Compound, Symmetry, Case, Functional, Remark, Result
a-Ta2O5 (4.7 OH/nm²), -, "surface O atom (bonded to 2 Ta; accepting an H bond from N; 1.9 Å below the adsorbate-free surface's top heavy atom) beside reacted Hf(NMe2)4 (turned into C8H26HfN4 (with H2 from the slab, on O)), adsorbate coverage of 0.79 per nm²", PBEsol ΔSCF on r²SCAN+rVV10 geometries, "its lab check passed, but had no case like this; one small patch, and a learned potential made the glass; the surface is metastable, as it has a lower form; other products may be lower", "O 1s binding energy (referenced to the vacuum level of the adsorbate-free surface, calibrated to one measured line) 535.10 eV; ΔBE(O 1s) vs. the substrate peak -0.24 eV"
"free-standing HfO2(111) (rhombohedral R3 parent phase, thickness of 5 cation layers)", -, "indexed on a 5.1 × 5.1 × 5.1 Å cell, with 2 × (O replaced by 2 F) on each face per 44 Å² cell, faces named by its polarization as cut", r²SCAN+rVV10, "not checked against measurements; the film left that phase as it relaxed, and what it became depends on the search", average bond length of 4-fold coordinated O at the negative polar surface 2.23 angstrom; mean Bader charge on O atoms coordinated to 4 cations on the negatively poled surface -1.35 e
In3AlAs4, P-43m, "Be on Al's site, an ordered alloy, in the growth that favours it most, with chemical potentials relative to the elements of -0.11 eV for Be and -0.92 eV for Al", r²SCAN+rVV10 with HSE06 band edges + a hydrogenic model with r²SCAN's band mass, not checked against measurements, formation energy at the VBM for charge state 0 0.80 eV
extra Tl atom in porous OSG (SiCOH) with CH3:Si = 2:3, -, mean over the most stable site of each cell, r²SCAN+rVV10 on r²SCAN geometries, not checked against measurements; the glass is a bond-switching model; inside a band, double donor level (+2/+1) above E_v -0.97 eV
reaction TiO(CH3CH(CH3)O)3* → Ti(CH3CH(CH3)O)3* + O* on N/Ti-terminated TiN(100), -, -, r²SCAN+rVV10//rev-vdW-DF2, the same calculation in rev-vdW-DF2 missed its lab check, E_a from the adsorbed reactant 2.73 eV
Ge4SeS3, P-1, "substitutional I impurity at the Se site, alloy with an ordered atomic arrangement", DD-RSH-CAM, -, I–Ge nearest-neighbour bond length for charge +1 2.81 angstrom; magnitude of the I displacement from its lattice site for defect charge +1 0.05 angstrom; I–Ge nearest-neighbour bond length for charge -1 2.75 angstrom; magnitude of the I displacement from its lattice site for defect charge -1 0.09 angstrom
amorphous In-Ga-Zn-O (In:Ga:Zn = 2:3:1), -, "O atom (of a hydroxyl; neighbours Zn at 2.02 Å (which has 4 O), In at 2.19 Å (6 O), In at 2.25 Å (6 O); H at 1.017 Å; 1.02 Å from the defect) at interstitial H (charge +1; as a hydroxyl; nearest metals Ga at 2.5 Å, In at 2.6 Å, Zn at 2.7 Å, In at 2.8 Å and Ga at 2.8 Å), spectral broadening 1 eV, measured ZnO peak used as the energy calibration standard", r²SCAN with a full core hole, not checked against measurements; a learned potential made the glass, absolute height of the 1st of 2 peaks in the oxygen K-edge absorption spectrum 0.93 Mb; O K-edge absorption cross section at the 2nd of 2 peaks 1.31 Mb
the gas-phase ligand exchange Pt(CH3)3Cp + GeH4 → PtH(CH3)2Cp + GeH3CH3, -, -, ωB97M-V//ωB97X-D3(BJ), "not checked against measurements; part of the path wasn't followed, so the barrier may be higher", activation enthalpy at 298 K relative to the separated reactants on the singlet surface 158.6 kJ mol⁻¹
amorphous In-Ga-Zn-O (In:Ga:Zn = 2:1:1), -, "O atom (bonded to 1 In, 1 Ga and 2 Zn; 3.59 Å from the defect) at an O vacancy (charge 0; the missing O was bonded to 1 In and 2 Ga; nearest metals Ga at 1.1 Å, Ga at 1.7 Å, In at 2.6 Å, In at 3.0 Å and Zn at 3.3 Å)", HSE06 on r²SCAN geometries, such values missed their lab check; a learned potential made the glass, C_Q(¹⁷O) 3.93 MHz
uncovered (111) face of aluminum, -, "band of the antisymmetric Mo-Cl stretch of Cl bonded to Al and Mo (mixed with the antisymmetric Al-Mo stretch of Mo bonded to four Al and four Cl; Al-Cl stretch of Cl bonded to Al and Mo; one mode per cell) at the reacting site after the step MoCl5 → MoCl4* + Cl*, 1.1 nm² supercell", rev-vdW-DF2, the product may have lower forms, ⟨d⟩ of the stretching bonds 2.428 angstrom
Si0.5Ge0.5(100)-(2×1) slab with every dimer atom bonded to a single Cl, -, "etch step (*Ge)(*Si)(*SiCl)GeCl + Cl(g) → (*Si)(*SiCl)GeCl2 + *Ge• (Cl• breaking the Ge-Ge back bond), at a site where one Ge atom starts bonded to Cl at 2.16, Si at 2.41, Si at 2.47, Ge at 2.44 Å, 1.22 nm² cell", r²SCAN+rVV10, not checked against measurements; one random arrangement of the alloy; without the halogen atom's spin-orbit coupling, adsorption energy of the unreacted molecule (negative = exothermic) -0.32 eV
c-Si, -, "Se–In complex (Se_Si–In_Si), M_tot = 0 μ_B at q = +1, M_tot = 1 μ_B at q = 0", HISS, such values missed their lab check, "E_em for electron capture at q = +1 (vertical, if radiative) 0.15 eV; Franck-Condon photoionization energy for electron release from charge 0 0.25 eV; vertical photoluminescence energy for hole capture at charge 0 1.17 eV; vertical photoionization energy for hole emission from charge state +1 1.27 eV"
"hydroxylated α-Al2O3(0001), with 15.3 bridging OH per nm²", -, "reaction OH* + N2H4 → NHNH2* + H2O (surface group's replacement), 1.37 nm² cell", r²SCAN+rVV10, -, vacuum-aligned highest occupied eigenvalue of the initial slab -5.57 eV; lowest unoccupied eigenvalue of the slab prior to the step (E_vac = 0) -0.59 eV; change in outward dipole moment per cell from the initial surface to the transition state 0.52 e Å
"Al0.75Sc0.25N:O in the held-flat layered hexagonal structure, O on 6.25% of anion sites, compensating cation vacancies on 2.08% of cation sites", -, "-1% biaxial strain relative to the wurtzite phase's (0001) plane, one Al35Sc12N45O3 SQS cell", r²SCAN+rVV10, -, average volume per cation 19.89 Å³; c/a lattice parameter ratio 1.417; mean in-plane stress (tensile positive) -32.7 GPa
monoclinic (P21/c) HfO2 with Sc on 12.5% of the cation sites and Mo on 6.25% of the cation sites, -, "stress-free, one quasi-random Hf26Sc4Mo2O64 cell", r2SCAN, -, mean static dielectric constant at fixed strain 19.4; smallest principal component of the clamped static dielectric tensor 15.5; intermediate principal clamped static permittivity ε^S 20.1; largest principal static ε_r at constant strain 22.5
H2 adsorbed on Si-terminated Mo3Si(110) precovered with 8.9 Si per nm², -, 1.35 nm² cell, RPBE//rev-vdW-DF2, the same calculation in rev-vdW-DF2 missed its lab check on clean surfaces; it binds differently on the clean surface, adsorption energy difference from the bare surface (positive if weaker) 0.18 eV